{"compound": "body-centered cubic vanadium", "method": "revPBE+D3", "elastic constant C33 [GPa]": 311, "elastic constant C44 [GPa]": 27.4, "elastic constant C66 [GPa]": 27.4, "lab value": "C44 42.6 GPa (single crystal)"}
{"compound": "trigonal cobalt bromide (CoBr2)", "space_group": "P-3m1", "method": "PBE0", "elastic constant C33 [GPa]": 2.2, "elastic constant C44 [GPa]": 0.5, "elastic constant C66 [GPa]": 20.0}
{"compound": "β-AgI", "space_group": "P63mc", "method": "BLYP", "elastic constant C33 [GPa]": 33.6, "elastic constant C44 [GPa]": 5.3, "elastic constant C66 [GPa]": 5.8, "lab value": "C33 35.4 GPa (wurtzite, 298 K), C44 3.73 GPa (β, single crystal, 298 K, constant electric field), C66 3.99 GPa (wurtzite, 298 K)"}
{"compound": "TbPO4", "space_group": "I41/amd", "method": "PBE0", "elastic constant C33 [GPa]": 381, "elastic constant C44 [GPa]": 73.4, "elastic constant C66 [GPa]": 17.0}
{"compound": "hexagonal La2O3", "space_group": "P-3m1", "method": "DFT-PBEsol", "elastic constant C33 [GPa]": 133, "elastic constant C44 [GPa]": 64.3, "elastic constant C66 [GPa]": 42.7}
{"compound": "orthorhombic samarium aluminate (SmAlO3)", "space_group": "Pnma", "method": "revTPSS", "elastic constant C33 [GPa]": 389, "elastic constant C44 [GPa]": 143, "elastic constant C66 [GPa]": 132}
{"compound": "cubanite (CuFe2S3)", "space_group": "Pnma", "method": "rVV10", "elastic constant C33 [GPa]": 99.1, "elastic constant C44 [GPa]": 25.1, "elastic constant C66 [GPa]": 17.0}
{"compound": "alpha-boron suboxide", "method": "r2SCAN+D3", "elastic constant C33 [GPa]": 489, "elastic constant C44 [GPa]": 189, "elastic constant C66 [GPa]": 247}
{"compound": "PbF2", "space_group": "Fm-3m", "method": "r2SCAN0", "elastic constant C33 [GPa]": 117, "elastic constant C44 [GPa]": 24.9, "elastic constant C66 [GPa]": 24.9, "lab value": "C44 24.54 GPa (cubic, single crystal, 300 K)"}
{"compound": "filled skutterudite CeFe4P12", "space_group": "Im-3", "method": "rVV10", "elastic constant C33 [GPa]": 321, "elastic constant C44 [GPa]": 120, "elastic constant C66 [GPa]": 120}
{"compound": "K2SO4", "space_group": "Pnma", "method": "vdW-DF3-opt2", "elastic constant C33 [GPa]": 63.8, "elastic constant C44 [GPa]": 14.0, "elastic constant C66 [GPa]": 21.7}
{"compound": "cubic Zr3Al", "space_group": "Pm-3m", "method": "HSE06+D3", "elastic constant C33 [GPa]": 178, "elastic constant C44 [GPa]": 93.5, "elastic constant C66 [GPa]": 93.5}
{"compound": "germanium-I", "method": "revTPSS", "elastic constant C33 [GPa]": 115, "elastic constant C44 [GPa]": 60.5, "elastic constant C66 [GPa]": 60.5, "lab value": "C44 68.3 GPa (single crystal, 300 K)"}
{"compound": "monoclinic manganese tetraboride (MnB4)", "space_group": "P21/c", "method": "DFT-r2SCAN", "elastic constant C33 [GPa]": 538, "elastic constant C44 [GPa]": 256, "elastic constant C66 [GPa]": 243}
{"compound": "Ca3Fe2Si3O12 garnet", "method": "r2SCANh", "elastic constant C33 [GPa]": 293, "elastic constant C44 [GPa]": 84.6, "elastic constant C66 [GPa]": 84.6, "lab value": "C44 85 GPa (andradite, garnet, single crystal, 298 K, 96 mol% andradite)"}
{"compound": "reedmergnerite (NaSi3BO8)", "method": "BLYP", "elastic constant C33 [GPa]": 106, "elastic constant C44 [GPa]": 56.8, "elastic constant C66 [GPa]": 35.2}